r2SCAN+rVV10 on rescaled r2SCAN geometries predicts that P_i migration in CoAl (#221) (remark: not checked against measurements; run without spin, though r2SCAN would give the crystal moments; the small cell strains the interstitial, raising its energy; the small cell strains the saddle, raising its energy) has a migration barrier for diffusion in three dimensions (without zero-point energy) of 0.20 eV and a migration barrier for diffusion in three dimensions (with zero-point energy from r2SCAN) of 0.18 eV. r2SCAN gives Ar_i migration in WC (#187) (in its equilibrium configuration Ar kicks out a host C atom and occupies its site) (remark: not checked against measurements; the small cell strains the interstitial, raising its energy; the small cell strains the saddle, raising its energy) a migration barrier for diffusion in three dimensions (without zero-point energy) of 2.97 eV and a migration barrier for diffusion in three dimensions (with zero-point energy) of 2.97 eV.